Simulation summary

HfZrO4 (I41/amd), neutral Zr-on-Hf antisite, 24-atom cell by hybrid DFT (HSE06) → calculated widest gap near the Fermi level 5.100 eV, calculated gap between filled and empty levels 5.100 eV
Ag2AsOF5 (Imm2), N substituting for O, 1 in 4 by HISS → calculated widest gap near the Fermi level 3.533 eV, calculated gap between filled and empty levels 3.533 eV, net spin moment of the cell 1 μB, largest spin moment on one atom 0.701 μB
C7 Si5 (Pm), arsenic dopant on a silicon site (site 5 of 5), substituted fraction x = 1/20 by hybrid DFT (HSE06) → calculated widest gap near the Fermi level 1.186 eV, calculated gap between filled and empty levels 0.000 eV
Al7 As1 P6 (R3m) by DFT (r2SCAN) → calculated widest gap near the Fermi level 1.628 eV, calculated gap between filled and empty levels 1.628 eV
Mg2C3 (Pnnm), Br substituting for Mg, 1 in 16 by DD-RSH-CAM (remark: doubtful) → calculated widest gap near the Fermi level 1.265 eV
Al2 Ga4 P3 Sb3 (Cm), silicon dopant on an aluminum site (next to 4 Sb), 25% Si doping by hybrid DFT (HSE06) → calculated widest gap near the Fermi level 1.193 eV, calculated gap between filled and empty levels 0.000 eV
I3 Li2 Tl1 (P-4m2), neutral iodine self-interstitial, 48-atom host supercell by hybrid DFT (HSE06) → calculated widest gap near the Fermi level 1.607 eV, calculated gap between filled and empty levels 0.871 eV, net spin moment of the cell 1 μB, largest spin moment on one atom 0.290 μB
Mg2 O4 Sn1 Zn1 (Pm) by PBE0 → calculated widest gap near the Fermi level 2.766 eV, calculated gap between filled and empty levels 2.766 eV
Ge2 I6 Mg1 (P-1), neutral magnesium self-interstitial, 36-atom host supercell by r²SCAN+rVV10 → calculated widest gap near the Fermi level 1.597 eV, calculated gap between filled and empty levels 1.597 eV
Br1 P1 Zn2 (I-42d), neutral bromine on the phosphorus site, 32-atom host supercell by DFT-PBEsol → calculated widest gap near the Fermi level 1.445 eV, calculated gap between filled and empty levels 0.000 eV
Zn2SnSi2O8 (C2/m), neutral O vacancy (site 3 of 4), 26-atom cell by DFT (r2SCAN) → calculated widest gap near the Fermi level 2.524 eV, calculated gap between filled and empty levels 2.524 eV
Cl1 Lu1 O4 W1 (P-1) by TM → calculated widest gap near the Fermi level 3.473 eV, calculated gap between filled and empty levels 3.473 eV
Ca5 Se4 Te1 (I4/m), neutral missing calcium atom (next to 4 Se and 2 Te), 30-atom host supercell by r²SCAN+rVV10 → calculated widest gap near the Fermi level 2.385 eV, calculated gap between filled and empty levels 0.000 eV
lanthanum tantalate (Cmc21), gadolinium dopant on a tantalum site, substituted fraction x = 1/4 by hybrid DFT (HSE06) → calculated widest gap near the Fermi level 4.950 eV, calculated gap between filled and empty levels 4.950 eV, net spin moment of the cell 7 μB, largest spin moment on one atom 6.841 μB
stannite Cu2CdSnS4 (I-42m) by HISS (remark: doubtful) → calculated widest gap near the Fermi level 1.548 eV; vs lab value: optical gap = 1.37 eV
Cd5 S3 Se5 Zn3 (P3m1), phosphorus dopant on a sulfur site (site 1 of 3), substituted fraction x = 1/9 by hybrid DFT (HSE06) → calculated widest gap near the Fermi level 1.558 eV, calculated gap between filled and empty levels 0.000 eV